Computed values

With transition-state theory on HSE06-D3(BJ)//r2SCAN+rVV10, we obtain for the reaction Ru(tmm)(CO)3 → Ru(tmm)(CO)2* + CO (Ru(tmm)(CO)3 = tricarbonyl(trimethylenemethane)ruthenium) at a full inhibitor layer of (dimethylamino)trimethylsilane (bound by SiMe3(NMe2) + H* → SiC3H9* + C2H7N; 2.8 per nm²) on Co native oxide surface model: wurtzite CoO(0001), 5.7 OH/nm², all bridging (1.40 nm² cell, gas at 10 Pa) (remark: not checked against measurements; from a constrained structure, not a true saddle; the final products' energy is unknown; with estimated vibrations) a log10 of the net rate per site in s⁻¹, ignoring competing reactions (150 °C) of -50.2, a log10 of the net rate per site in s⁻¹, ignoring competing reactions (250 °C) of -40.8 and a log10 of the net rate per site in s⁻¹, ignoring competing reactions (350 °C) of -34.3.
With transition-state theory on HSE06-D3(BJ)//r2SCAN+rVV10, we obtain for the reaction Hf(NMe2)4 → HfC8H24N4(H)* (in which the surface's O-H bond parts, with what it took from the surface in brackets; Hf(NMe2)4 = tetrakis(dimethylamido)hafnium) at a full inhibitor layer of dichlorodimethylsilane (bound by SiMe2Cl2 + H* → SiC2H6Cl* + HCl; 3.3 per nm²) on amorphous HfO$_2$ with 6.7×10¹⁴ OH/cm² (1.19 nm² cell, gas at 10 Pa) (remark: not checked against measurements; one patch of a glass that a learned potential made; with estimated vibrations) a log10 of the rate constant of the reaction from the adsorbed state in s⁻¹ (250 °C) of 2.3.
With transition-state theory on r2SCAN+rVV10, we obtain for the reaction O-H* + Si(nBu)(OH)3 → O-Si(nBu)(OH)2* + H2O (Si(nBu)(OH)3 = butyltrihydroxysilane) on amorphous SiO$_2$ with 4.1×10¹⁴ OH/cm² (1.45 nm² cell, gas at 10 Pa) (remark: not checked against measurements; one patch of a glass that a learned potential made; the slab has a lower form; with estimated vibrations) a Arrhenius activation energy of desorption of the gaseous product (250 °C) of 0.53 eV, a log10 of the prefactor of desorption of the gaseous product in s⁻¹ (250 °C) of 14.4 and a log10 of the rate constant of desorption of the gaseous product in s⁻¹ (250 °C) of 9.4.
Calculations on the reaction RuCp2 → C10H9Ru* + H* (by C-H scission, with the H going to the surface's O; RuCp2 = bis(cyclopentadienyl)ruthenium) on Mo(110) with a (2×1) overlayer of 0.5 ML O in threefold hollow sites (1.12 nm² cell, gas at 10 Pa) with transition-state theory on optB88-vdW//r2SCAN+rVV10 (remark: r2SCAN+rVV10 missed its lab check on sticking probabilities; the product can fall back, so it assumes a further step that takes 1 s; with estimated vibrations) yield a log10 of the net rate per site in s⁻¹, ignoring competing reactions (150 °C) of -7.5, a log10 of the net rate per site in s⁻¹, ignoring competing reactions (250 °C) of -8.6, a log10 of the net rate per site in s⁻¹, ignoring competing reactions (350 °C) of -9.3 and a log10 of the net rate per site in s⁻¹, ignoring competing reactions (450 °C) of -9.8.
Calculations on the reaction HfCl4 → HfCl3* + Cl* at a full inhibitor layer of (dimethylamino)trimethylsilane (bound by SiMe3(NMe2) → SiC3H9* + C2H6N*; 1.2 per nm²) on W(110) with a (2×1) overlayer of 0.5 ML O in threefold hollow sites (1.70 nm² cell, gas at 10 Pa) with transition-state theory on optB88-vdW//r2SCAN+rVV10 (remark: not checked against measurements; a higher saddle may lie on the way; no saddle was found; the product can fall back, so it assumes a further step that takes 1 s; the products lie above the transition state; with estimated vibrations) yield a log10 of the net rate per site in s⁻¹, ignoring competing reactions (150 °C) of -3.9, a log10 of the net rate per site in s⁻¹, ignoring competing reactions (250 °C) of -3.2 and a log10 of the net rate per site in s⁻¹, ignoring competing reactions (350 °C) of -3.9.
Calculations on H2 adsorbed on amorphous MoO3 with 4.1 OH per nm² (a model of molybdenum's native oxide), carrying the product of O-H* + Ru(EtCp)(dmpd) → O-Ru(EtCp)* + Hdmpd (1.46 nm² cell) with optB88-vdW//r2SCAN+rVV10 (remark: not checked against measurements; one patch of a glass that a learned potential made; the precursor's own reaction is doubtful) yield a molecular adsorption energy (negative if bound) of -0.14 eV.
With transition-state theory on rev-vdW-DF2//r2SCAN+rVV10, we obtain for the reaction C4H9S* → C4H8 + SH* at a full inhibitor layer of butanethiol (bound by BuSH → C4H9S* + ½ H2; 5.9 per nm²) on clean Cu(100) (1.01 nm² cell) (remark: r2SCAN+rVV10 missed its lab check on layers' densities and losses; with estimated vibrations) a Arrhenius activation energy of the forward reaction (250 °C) of 1.46 eV, a log10 of the rate constant of the forward reaction in s⁻¹ (250 °C) of -0.6 and a log10 of the reverse rate constant in s⁻¹ (250 °C) of 8.6.
Calculations on H2 adsorbed on TiN(111), with a full layer of O in the places of the next N, and H on one O in three, carrying the product of O-H* + CoCp2 → O-Co(C5H5)* + CpH (0.93 nm² cell) with transition-state theory on rev-vdW-DF2//r2SCAN+rVV10 (remark: not checked against measurements; the precursor's own reaction is doubtful) yield a Arrhenius activation energy of molecular desorption (250 °C) of 0.02 eV, a log10 of the rate constant of molecular desorption in s⁻¹ (150 °C) of 12.4, a log10 of the rate constant of molecular desorption in s⁻¹ (250 °C) of 12.5, a log10 of the rate constant of molecular desorption in s⁻¹ (350 °C) of 12.5 and a log10 of the rate constant of molecular desorption in s⁻¹ (450 °C) of 12.5.
Calculations on H2O adsorbed on a full inhibitor layer of 1-hexyne (bound by BuCCH → C6H9* + ½ H2; 6.3 per nm²) on clean Ru(0001) (1.57 nm² cell) with transition-state theory on rev-vdW-DF2//r2SCAN+rVV10 (remark: r2SCAN+rVV10 missed its lab check on layers' densities and losses) yield a Arrhenius activation energy of molecular desorption (250 °C) of 0.01 eV, a log10 of the rate constant of molecular desorption in s⁻¹ (250 °C) of 13.0, a log10 of the rate constant of molecular desorption in s⁻¹ (350 °C) of 13.0 and a log10 of the rate constant of molecular desorption in s⁻¹ (450 °C) of 13.0.
With r2SCAN+rVV10, we obtain for the reaction Mo(cht)(CO)3 → Mo(cht)(CO)2* + CO (Mo(cht)(CO)3 = tricarbonyl(cycloheptatriene)molybdenum) on W native oxide, modeled as a-WO$_3$ with 4.1 OH/nm² (1.46 nm² cell) (remark: this method missed its lab check on barriers; a structure isn't fully relaxed; one patch of a glass that a learned potential made; the path was followed in a higher electronic state) an activation barrier (from the adsorbed state) of 1.73 eV and a transition-state energy (relative to the separated reactants) of 0.78 eV.
With transition-state theory on optB88-vdW//r2SCAN+rVV10, we obtain for the reaction C2H3O2* → C2H3O* + O* at a full inhibitor layer of acetic acid (bound by AcOH + OH* → C2H3O2* + H2O; 3.8 per nm²) on Ru(0001) surface covered by disordered RuO$_2$ with 3.8 OH/nm² (Ru native-oxide model) (1.57 nm² cell) (remark: r2SCAN+rVV10 missed its lab check on layers' densities and losses; a lower path may exist; faster ways of decomposing weren't searched; its electronic state is in doubt; one patch of a glass that a learned potential made; the loss may only thin the layer; the product can fall back, so it assumes a further step that takes 1 s; the products may lie far above their lowest places; with estimated vibrations) a log10 of the net rate per site in s⁻¹, ignoring competing reactions (150 °C) of -17.2, a log10 of the net rate per site in s⁻¹, ignoring competing reactions (250 °C) of -13.8, a log10 of the net rate per site in s⁻¹, ignoring competing reactions (350 °C) of -11.6 and a log10 of the net rate per site in s⁻¹, ignoring competing reactions (450 °C) of -10.0.
With optB88-vdW//r2SCAN+rVV10, we obtain for the reaction O-[C3H9Si]* + InMe3 → O-InMe2* + [C3H9Si]Me (InMe3 = trimethylindium) at a full inhibitor layer of (dimethylamino)trimethylsilane (bound by SiMe3(NMe2) + H* → SiC3H9* + C2H7N; 2.7 per nm²) on amorphous Al$_2$O$_3$ with 7.2×10¹⁴ OH/cm² (1.11 nm² cell) (remark: not checked against measurements; one patch of a glass that a learned potential made; the slab has a lower form) a transition-state energy (relative to the separated reactants) of 1.15 eV, an activation barrier (from the adsorbed state) of 1.98 eV, a reaction energy (from the separated reactants to the adsorbed products) of -0.29 eV and a reaction energy (from the separated reactants to the separated products) of 0.48 eV.
With transition-state theory on r2SCAN+rVV10, we obtain for tricarbonyl(2,3-dimethylbutadiene)ruthenium adsorbed on a-Si$_2$N$_2$O (NH$_2$: 1.7 nm⁻², OH: 3.4 nm⁻², NH: 3.4 nm⁻²) (1.18 nm² cell, gas at 10 Pa) (remark: not checked against measurements; one patch of a glass that a learned potential made; the slab has a lower form) a log10 of the equilibrium fractional coverage by the intact molecule, ignoring reactions (250 °C) of -7.5.
Calculations on the reaction [C9H21NO3Si]H* + Hf(NMe2)4 → [C9H21NO3Si]Hf(NMe2)3* + HNMe2 (Hf(NMe2)4 = tetrakis(dimethylamido)hafnium) at a full inhibitor layer of (3-aminopropyl)triethoxysilane (bound by APTES → SiC9H22NO3* + H*; 1.7 per nm²), less one molecule per cell, on amorphous Si3N4 with 4.3 NH2 and 4.3 NH per nm² (1.16 nm² cell, gas at 10 Pa) with transition-state theory on rev-vdW-DF2//r2SCAN+rVV10 (remark: not checked against measurements; its edge-sharing tetrahedra may be unusually reactive; one patch of a glass that a learned potential made; the slab has a lower form; with estimated vibrations) yield a log10 of the rate constant of the reaction from the adsorbed state in s⁻¹ (250 °C) of -0.9.
With r2SCAN+rVV10, we obtain for the reaction O-H* + Ru(tmm)(CO)3 → O-Ru(CO)3(tmm·H)* (Ru(tmm)(CO)3 = tricarbonyl(trimethylenemethane)ruthenium) on Si$_{0.5}$Ge$_{0.5}$(100) carrying OH on the Si and H on the Ge of each dimer, alternately on either side of the row (1.22 nm² cell) (remark: one random arrangement of the alloy; the saddle covers only part of the step; the saddle may be that of another motion) a H-C distance at the transition state (a bond that the reaction forms) of 1.86 Å, a Ru-O distance at the transition state (a bond that the reaction forms) of 2.64 Å, a O-H distance at the transition state (a bond that the reaction breaks) of 0.99 Å, a lower bound on the transition state's imaginary frequency of 65 cm-1 and a zero-point correction to the transition-state energy (relative to the separated reactants) of -0.02 eV.
With RPBE//r2SCAN+rVV10, we obtain for the reaction C4H9S* → C4H9* + S* at a full inhibitor layer of butanethiol (bound by BuSH → C4H9S* + ½ H2; 5.7 per nm²) on clean Ir(111) (1.59 nm² cell) (remark: r2SCAN+rVV10 missed its lab check on layers' densities and losses) an activation barrier of 0.93 eV.